When a (100)-oriented surface of antiperovskite Nd<sub>3</sub>SnN [Pm-3m] is calculated with r2SCAN (remark: on the Nd2N side of (100), N next to Nd, H to N and Nd), the r2SCAN activation energy for dissociation of adsorbed NH<sub>3</sub> is 0.63 eV and the E<sub>TS</sub> for NH<sub>3</sub> dissociation in r2SCAN is -0.108 eV.
We ran band alignment in G0W0 (on r2SCAN's bands) on a (0001)-oriented surface of Ag<sub>2</sub>HgI<sub>2</sub> [R-3m] (atoms: as cut) and found that its G0W0 ionization potential is 6.52 eV and its E<sub>vac</sub> − E<sub>CBM</sub> (G_0W_0) is 4.12 eV.
When Fe<sub>3</sub>Sb<sub>2</sub>O<sub>4</sub>Br<sub>4</sub> [Cmce] is calculated with HSE06, the theoretical smallest direct gap is 2.70 eV.
We ran r2SCAN+rVV10 on Ba2Ni3 [P-3m1] and found that its ρ is 5.50 g/cm³, its E<sub>hull</sub> (compound itself excluded from the hull) is 0 meV/atom, its cohesive energy per atom is 3.84 eV per atom and its density of states at the Fermi energy is 0.75 per eV per atom.
We ran r2SCAN+rVV10 on a neutral Mg vacancy in Mg<sub>3</sub>ZnTe<sub>4</sub> [P-43m] (under magnesium-rich conditions) and found that its ΔE<sub>f</sub> is 4.18 eV.
We ran r2SCAN on Hf2NiGa3 [Cm] and found that its shear modulus is 76 GPa and its modulus of elasticity is 194 GPa.
We ran r2SCAN0 on BiMg<sub>15</sub>Si<sub>8</sub>O<sub>32</sub> [R-3m] and found that its formation enthalpy is -2.92 eV per atom.
We ran r2SCAN+rVV10 on a (101)-oriented surface of Mg<sub>2</sub>HgZn<sub>2</sub>Se<sub>5</sub> [C2] and found that its surface energy per unit area is 0.53 J/m2.
When a (001)-oriented surface of CuHgTe<sub>2</sub> [I-42d] is calculated with r2SCAN+rVV10, the work function φ is 5.10 eV.
When Ba<sub>7</sub>SrNb<sub>4</sub>V<sub>4</sub>O<sub>24</sub> [I-42m] is calculated with HSE06, the theoretical energy band gap is 2.37 eV.
When CuZn<sub>2</sub>InSe<sub>4</sub> [I-4] is calculated with derived from HSE06, and from the study of doping limits (r2SCAN+rVV10, against HSE06's band edges), the doping-limit window width is 0.94 eV.
We ran HSE06 on BaLaCuSe<sub>3</sub> [Pnma] and found that its theoretical smallest direct gap is 1.98 eV.
We ran DD-RSH-CAM with spin-orbit coupling on Ag<sub>2</sub>BeSiSe<sub>4</sub> [I-4] and found that its theoretical energy band gap is 2.86 eV.
We ran r2SCAN+rVV10 on a (100)-oriented surface of SrCaPb [Pnma] (against: Si) (remark: about 0.8 eV more on a face of like energy) and found that its semi-local DFT ionization potential (IP) is 2.35 eV and its CBM depth below vacuum (semi-local functional) is 1.83 eV.
When GdBN2 [R-3c] is calculated with r2SCAN+rVV10 (remark: the magnetic order is undecided), the maximum local magnetic moment is 6.90 μ_B, the saturation magnetization is 0.60 T and the energetic preference for ferromagnetism over the lowest-lying alternative ordering is -4 meV per magnetic atom.
When the (210) surface of NiTiTeO6 [P42nm] is calculated with r2SCAN+U (remark: may be polar), the surface energy per unit area is 1.36 J/m2.